Simulation summary

Formula & Case & Theory & Remark & Result \\
\hline
amorphous phase of InGaZnO4 (3 K/ps quench) & Ga atom (bonded to 5 O; 2.11 Å from the defect) at an O vacancy holding two H (charge +2; as one H on metal and a hydroxyl; the missing O was bonded to 3 Ga; nearest metals Ga at 1.6 Å, Ga at 2.1 Å, Ga at 2.7 Å, Ga at 2.9 Å and In at 3.4 Å) & DFT (r2SCAN) & such values missed their lab check; a learned potential made the glass; includes a lasting rearrangement of the glass & ⁷¹Ga quadrupole coupling constant (C_Q) 22.1 MHz; EFG asymmetry parameter η 0.57 \\
amorphous ternary oxide containing gallium and zinc in a mole ratio of 5 to 1 & Ga atom (bonded to 4 O; 3.12 Å from the defect) at interstitial H (charge -1; as H on metal; nearest metals Ga at 1.5 Å, Ga at 1.8 Å, Ga at 3.0 Å, Ga at 3.1 Å and Ga at 3.2 Å) & LAK on r2SCAN geometries & such values missed their lab check; a learned potential made the glass; usually not the lowest form at this charge & ⁷¹Ga quadrupole coupling constant (C_Q) 31.5 MHz \\